At the PBE0-D3(BJ)//ωB97X-D3(BJ) level, the gas-phase reaction SiCl(CH3)3 + Si(CH3)(OSiH3)3 → Si(CH3)4 + SiCl(OSiH3)3 (second reactant: a molecular model of a methyl; surface modeled: a low-k organosilicate) (remark: not checked against measurements; another of the model's groups binds in the highest saddle, which may lie too low) shows a relative enthalpy ΔH of the singlet TS in step 1 of 2 at 298 K (separated reactants as zero) of 213.1 kJ mol⁻¹.

According to PBE0-D3(BJ)//ωB97X-D3(BJ), the addition reaction WO2Cl2 + HCHO → W(HCOO)(OH)Cl2 in the gas phase (remark: not checked against measurements; strong spin-orbit coupling is left out) has a relative enthalpy ΔH of the singlet TS in step 1 of 2 at 298 K (separated reactants as zero) of 33.8 kJ mol⁻¹.

At the ωB97M-V//ωB97X-D3(BJ) level, the gas-phase ligand exchange Ni(CH2CHCH2)Cp + SiH3N(CH3)2 → Ni(N(CH3)2)Cp + SiH3CH2CHCH2 (remark: not checked against measurements; spin-contaminated; part of the path wasn't followed, so the barrier may be higher) shows an enthalpy barrier at 298 K for the singlet channel relative to the free reactants of 126.7 kJ mol⁻¹.

According to PBE0-D3(BJ)//ωB97X-D3(BJ), the gas-phase protolysis Pt(MeCp)(CH3)3 + HI → Pt(MeCp)(CH3)2I + CH4 (remark: the same calculation in ωB97M-V missed its lab check on activation energies) has a relative enthalpy ΔH of the singlet TS in step 2 of 2 at 298 K (separated reactants as zero) of 63.4 kJ mol⁻¹.

According to ωB97M-V//ωB97X-D3(BJ), gas-phase ligand exchange between InF3 and BH3 to form InHF2 and BH2F (remark: not checked against measurements) has a relative enthalpy ΔH of the singlet TS in step 2 of 2 at 298 K (separated reactants as zero) of -128.8 kJ mol⁻¹.

At the ωB97M-V//ωB97X-D3(BJ) level, the gas-phase ligand exchange Ni(CH2CHCH2)Cp + AlH3 → NiH(CH2CHCH2) + AlH2Cp (remark: not checked against measurements) shows a relative enthalpy ΔH of the singlet TS in step 1 of 2 at 298 K (separated reactants as zero) of -7.8 kJ mol⁻¹.

At the PBE0-D3(BJ)//ωB97X-D3(BJ) level, the gas-phase silylation Pt(CH2CHCH2)2 + Si2H6 → Pt(CH2CHCH2)(SiH3) + SiH3CH2CHCH2 (remark: not checked against measurements) shows a relative enthalpy ΔH of the singlet TS in step 2 of 2 at 298 K (separated reactants as zero) of 5.4 kJ mol⁻¹.

According to PW6B95-D3(BJ)//ωB97X-D3(BJ), the gas-phase ligand exchange CoCp2 + AlCl3 → CoCpCl + AlCpCl2 (remark: not checked against measurements; spin-contaminated) has a transition-state enthalpy at 298 K (relative to the separated reactants, doublet path, step 2 of 2) of -26.8 kJ/mol.

At the ωB97M-V//ωB97X-D3(BJ) level, the gas-phase silylation WH2Cp2 + SiH4 → WH2(SiH3)Cp + CpH (remark: not checked against measurements; strong spin-orbit coupling is left out) shows a relative enthalpy ΔH of the singlet TS in step 1 of 2 at 298 K (separated reactants as zero) of 184.8 kJ mol⁻¹.

According to CCSD(T)//ωB97X-D3(BJ), gas-phase ligand exchange between SiBr4 and AlH3 to form SiHBr3 and AlH2Br (remark: not checked against measurements; its basis overbinds saddles with such heavy atoms, so the barrier is probably too low) has a relative enthalpy ΔH of the singlet TS in step 2 of 2 at 298 K (separated reactants as zero) of 5.3 kJ mol⁻¹.

At the ωB97M-V//ωB97X-D3(BJ) level, the gas-phase reaction MoO2Br2 + Si(OCH3)(OSiH3)3 → MoO(OSi(OSiH3)3)(CH3O)Br2 (second reactant: a molecular model of a methoxy group; surface modeled: silica) (remark: not checked against measurements; part of the path wasn't followed, so the barrier may be higher) shows an enthalpy barrier at 298 K for the singlet channel relative to the free reactants of 37.1 kJ mol⁻¹.

According to CCSD(T)//ωB97X-D3(BJ), the gas-phase insertion HfCl4 + SiF2 → Hf(SiClF2)Cl3 (remark: the same calculation in ωB97M-V missed its lab check on activation energies; DFT didn't confirm the whole path; its basis overbinds saddles with such heavy atoms, so the barrier is probably too low) has a relative enthalpy ΔH of the singlet TS in step 1 of 2 at 298 K (separated reactants as zero) of -27.2 kJ mol⁻¹.

At the PBE0-D3(BJ)//ωB97X-D3(BJ) level, the gas-phase silylation Ir(Me-amd)(CO)2 + SiH4 → Ir(SiH3)(CO)2 + HMe-amd (HMe-amd: N,N'-dimethylacetamidine, Me-amd: N,N'-dimethylacetamidinate) (remark: not checked against measurements) shows a relative enthalpy ΔH of the singlet TS in step 2 of 2 at 298 K (separated reactants as zero) of 42.4 kJ mol⁻¹.

At the PW6B95-D3(BJ)//ωB97X-D3(BJ) level, the gas-phase ligand exchange Cu(dmap)2 + BH3 → CuH(dmap) + BH2OCH(CH2N(CH3)2)(CH3) (dmap: 1-dimethylamino-2-propoxide) (remark: not checked against measurements) shows a transition-state enthalpy at 298 K (relative to the separated reactants, doublet path, step 2 of 2) of -66.2 kJ/mol.

At the PW6B95-D3(BJ)//ωB97X-D3(BJ) level, gas-phase ligand exchange between RuCl2(CO)3 and BH3 to form RuHCl(CO)3 and BH2Cl (remark: not checked against measurements) shows a relative enthalpy ΔH of the singlet TS in step 2 of 2 at 298 K (separated reactants as zero) of -99.9 kJ mol⁻¹.

According to PW6B95-D3(BJ)//ωB97X-D3(BJ), the gas-phase ligand exchange Rh(CH2CHCH2)3 + SiH3N(CH3)2 → Rh(CH2CHCH2)2(N(CH3)2) + SiH3CH2CHCH2 (remark: not checked against measurements) has a relative enthalpy ΔH of the singlet TS in step 2 of 2 at 298 K (separated reactants as zero) of 119.9 kJ mol⁻¹.

According to ωB97M-V//ωB97X-D3(BJ), the gas-phase oxidative addition of SiH2Cl2 to PtCl2(CO) to form Pt(SiH2Cl)Cl3(CO) (remark: this method missed its lab check on activation energies; the saddle lies below the product; part of the path wasn't followed, so the barrier may be higher) has an enthalpy barrier at 298 K for the singlet channel relative to the free reactants of -26.5 kJ mol⁻¹.

At the PW6B95-D3(BJ)//ωB97X-D3(BJ) level, the gas-phase ligand exchange Pt(MeCp)(CH3)3 + AlH(CH3)2 → PtH(MeCp)(CH3)2 + Al(CH3)3 (remark: not checked against measurements) shows a relative enthalpy ΔH of the singlet TS in step 2 of 2 at 298 K (separated reactants as zero) of -1.4 kJ mol⁻¹.

According to ωB97M-V//ωB97X-D3(BJ), gas-phase ligand exchange between MoF6 and AlH(CH3)2 to form MoHF5 and Al(CH3)2F (remark: not checked against measurements) has a relative enthalpy ΔH of the singlet TS in step 2 of 2 at 298 K (separated reactants as zero) of -119.5 kJ mol⁻¹.

At the PW6B95-D3(BJ)//ωB97X-D3(BJ) level, the gas-phase reaction HCl + Si(NH2)4 → NH3 + SiCl(NH2)3 (second reactant: a molecular model of an amino group; surface modeled: silicon nitride) (remark: not checked against measurements) shows a relative enthalpy ΔH of the singlet TS in step 2 of 2 at 298 K (separated reactants as zero) of -19.1 kJ mol⁻¹.

According to CCSD(T)//ωB97X-D3(BJ), the gas-phase addition WOCl4 + BH3 → WH(BH2O)Cl4 (remark: not checked against measurements; its basis overbinds saddles with such heavy atoms, so the barrier is probably too low) has a relative enthalpy ΔH of the singlet TS in step 2 of 2 at 298 K (separated reactants as zero) of -4.7 kJ mol⁻¹.

At the PBE0-D3(BJ)//ωB97X-D3(BJ) level, the gas-phase silylation reaction PtCl2(CO)2 + Si2H6 → Pt(SiH3)Cl(CO)2 + SiH3Cl (remark: not checked against measurements; a far lower saddle may exist) shows a relative enthalpy ΔH of the singlet TS in step 2 of 2 at 298 K (separated reactants as zero) of 17.2 kJ mol⁻¹.

At the PBE0-D3(BJ)//ωB97X-D3(BJ) level, the gas-phase ligand exchange Ir(acac)(CO)2 + Si2H6 → IrH(CO)2 + CH3C(O)CHC(CH3)OSiH2SiH3 (acac: acetylacetonate) (remark: not checked against measurements) shows a relative enthalpy ΔH of the singlet TS in step 1 of 2 at 298 K (separated reactants as zero) of 62.0 kJ mol⁻¹.

According to PBE0-D3(BJ)//ωB97X-D3(BJ), the gas-phase ligand exchange Rh(hfac)(CO)2 + AlH3 → RhH(CO)2 + AlH2(hfac) (hfac: hexafluoroacetylacetonate) (remark: not checked against measurements) has a relative enthalpy ΔH of the singlet TS in step 2 of 2 at 298 K (separated reactants as zero) of -122.1 kJ mol⁻¹.

According to CCSD(T)//ωB97X-D3(BJ), the gas-phase oxidative addition of H2 to Rh(CH2CHCH2)(CO)2 to form RhH2(CH2CHCH2)(CO)2 (remark: the same calculation in ωB97M-V missed its lab check on activation energies; its basis overbinds saddles with such heavy atoms, so the barrier is probably too low) has a relative enthalpy ΔH of the singlet TS in step 1 of 2 at 298 K (separated reactants as zero) of 36.3 kJ mol⁻¹.

At the ωB97M-V//ωB97X-D3(BJ) level, the gas-phase ligand exchange Pt(MeCp)(CH3)3 + AlH3 → PtH(CH3)3 + AlH2(MeCp) (remark: not checked against measurements) shows a relative enthalpy ΔH of the singlet TS in step 1 of 2 at 298 K (separated reactants as zero) of 7.5 kJ mol⁻¹.

According to PBE0-D3(BJ)//ωB97X-D3(BJ), the gas-phase oxidative addition Ru(chd)(CO)2 + HCl → RuH(chd)Cl(CO)2 (chd: 1,3-cyclohexadiene) (remark: the same calculation in ωB97M-V missed its lab check on activation energies; part of the path wasn't followed, so the barrier may be higher; a lower saddle may exist) has a relative enthalpy ΔH of the singlet TS in step 2 of 2 at 298 K (separated reactants as zero) of -25.6 kJ mol⁻¹.

At the PW6B95-D3(BJ)//ωB97X-D3(BJ) level, gas-phase ligand exchange between RhCl3 and Al(C2H5)3 to form Rh(C2H5)Cl2 and Al(C2H5)2Cl (remark: not checked against measurements; a ground state's spin is unsure) shows a relative enthalpy ΔH of the singlet TS in step 2 of 2 at 298 K (separated reactants as zero) of -246.0 kJ mol⁻¹.

According to PBE0-D3(BJ)//ωB97X-D3(BJ), the gas-phase ligand exchange Ni(CH2CHCH2)Cp + AlH3 → NiHCp + AlH2(CH2CHCH2) (remark: not checked against measurements; spin-contaminated) has a relative enthalpy ΔH of the singlet TS in step 1 of 2 at 298 K (separated reactants as zero) of -15.5 kJ mol⁻¹.

According to PBE0-D3(BJ)//ωB97X-D3(BJ), the gas-phase reaction HfCpCl3 + Si(NH2)4 → Hf(NH2)Cl3 + Si(NH2)3(cyclo[CHCHCHCHCH]) (second reactant: a molecular model of an amino group; surface modeled: silicon nitride) (remark: not checked against measurements; another of the model's groups binds in the highest saddle, which may lie too low) has a relative enthalpy ΔH of the singlet TS in step 2 of 2 at 298 K (separated reactants as zero) of 70.3 kJ mol⁻¹.

According to PW6B95-D3(BJ)//ωB97X-D3(BJ), the gas-phase oxidative addition of SiH4 to Co(CH2CHCH2)(CO)2 to form CoH(CH2CHCH2)(SiH3)(CO)2 (remark: the same calculation in ωB97M-V missed its lab check on activation energies; part of the path wasn't followed, so the barrier may be higher) has an enthalpy barrier at 298 K for the singlet channel relative to the free reactants of -1.0 kJ mol⁻¹.

At the r2SCAN-D4//ωB97X-D3(BJ) level, gas-phase ligand exchange between RhCl3 and BH3 to form RhHCl2 and BH2Cl (remark: not checked against measurements; a ground state's spin is unsure; part of the path wasn't followed, so the barrier may be higher) shows a transition-state enthalpy at 298 K (relative to the separated reactants, triplet path) of -91.5 kJ/mol.